Simulation summary

When CaAg₂Sn₂Cl₈ in Pnn2 is calculated with a search for surface states (r²SCAN+rVV10), the calculated part of the energy gap Eg taken up by surface states is 0.00 eV, the calculated intrusion of filled surface bands into the bulk gap is 0.00 eV and the calculated in-gap extent of unoccupied surface states below the bulk CBM is 0.00 eV.
We ran a search for surface states (r²SCAN+rVV10) on orthorhombic MgGeN2 in Pna21 (remark: may differ on a face or cut of like energy) and found that its calculated part of the energy gap Eg taken up by surface states is 0.59 eV, its calculated intrusion of filled surface bands into the bulk gap is 0.26 eV and its calculated in-gap extent of unoccupied surface states below the bulk CBM is 0.33 eV.